a C40 TaGe₂(112̄0) slab (slab thickness = 9.1 Å) was studied in r2SCAN meta-GGA, where its surface energy equals 1.5 J/m^2.

Within HSE06 hybrid DFT, a tetragonal La₄YIn₅(101) slab (P4/mmm) (slab thickness = 11.2 Å) (remark: doubtful: it includes the strain energy of another functional's geometry) is found to have a surface energy of 1.1 J/m^2.

The (101) surface of L10 AuCu (P4/mmm) (11.1 Å film) was studied in r2SCAN meta-GGA, where its surface energy equals 1.1 J/m^2.

Within GGA-PBEsol, the (100) surface of Mg3PdCu (Cmcm) (6.7 Å film) is found to have a surface energy of 1.1 J/m^2.